We ran MS0 on Ca substituting for Mo in MoAs2 [C2/m] (1 in 12) and found that its DOS near EF (about ±0.4 eV) is 0.364 states/eV per atom.
We ran DFT-r2SCAN on Ag1 Al6(0 0 1) [I4/mmm] (13.7 Å thin film) and found that its E_surf is 1.25 J/m2.
We ran WC on Al5 Cd7 Mn2 [C2] and found that its DOS near EF (about ±0.4 eV) is 0.501 states/eV per atom, its spin polarisation of the electronic states near the Fermi level is -29.56 % and its maximum local spin moment is 2.735 μB.
When N1 O1 Sb1 Th2(1 0 0) [I-4m2] (10.0 Å thin film) is calculated with SCAN+rVV10 (remark: doubtful: it includes the strain energy of another functional's geometry), the E_surf is 1.65 J/m2.
When a neutral W vacancy (next to 3 Nb and 5 W) in NbW2 [P-3m1] (36-atom cell, Nb-rich) is calculated with DFT-PBEsol, the E_f is 4.15 eV.
When Al1 Cu1 La1 Si2 [I-4m2] is calculated with DFT-PBEsol (remark: without LO-TO splitting), the highest Γ-point phonon frequency is 378 1/cm.
We ran DFT-PBEsol on lithium at the copper position in L12 PtCu₃ (1-in-24 replacement) and found that its DOS near EF (about ±0.4 eV) is 0.480 states/eV per atom.
We ran BEEF-vdW on a (11-20)-cut slab of Au1 Ba3 (thickness ≈ 14 Å, Pd substituted for the outermost Au) and found that its DOS near EF (about ±0.2 eV) is 1.242 states/eV per atom.